formula  case  functional  remark  sum of the two in-plane components of the infrared intensity per cell [km/mol]
OH-terminated α-cristobalite SiO2(101) with 4.9 single Si-OH groups per nm²  band of the bend of CH bonded to two C and Hf (the 2nd highest in wavenumber of 6 such; one mode per cell) at the reacting site before the step O-Hf(C5H5)(NMe2)(OH)* + H2O → O-Hf(C5H5)(OH)2* + HNMe2 (earlier: HfCp(NMe2)3 binds at O-H and loses NMe2 as HNMe2, then H2O replaces the grafted group's NMe2 with OH, releasing HNMe2), supercell cross-section 1.6 nm²  PBEsol  not checked against measurements; rough, from few k-points  1.7